First-principles data

Task: estimate the r2SCAN+rVV10 result for a vacuum-separated Hf0.5Zr0.5O2 (110) slab containing 8 cation layers and constructed from the monoclinic structure (space group P21/c) (hafnium planes alternating with zirconium planes, each surface having 1 oxygen atom(s) per 38 Å² cell replaced with 2 chlorine atoms apiece) (remark: not checked against measurements).
Answer: relaxation of the metal-layer spacing d_1,2 compared with the bulk crystal (first layer on the side with the higher vacuum energy level) -4.3 %, relaxation of the metal-layer spacing d_2,3 compared with the bulk crystal (first layer on the side with the higher vacuum energy level) 1.9 %, relaxation of the metal-layer spacing d_3,4 compared with the bulk crystal (first layer on the side with the higher vacuum energy level) -0.8 %, relaxation of the metal-layer spacing d_4,5 compared with the bulk crystal (first layer on the side with the higher vacuum energy level) 0.6 %, relaxation of the metal-layer spacing d_5,6 compared with the bulk crystal (first layer on the side with the higher vacuum energy level) -0.8 % and relaxation of the metal-layer spacing d_6,7 compared with the bulk crystal (first layer on the side with the higher vacuum energy level) 1.8 %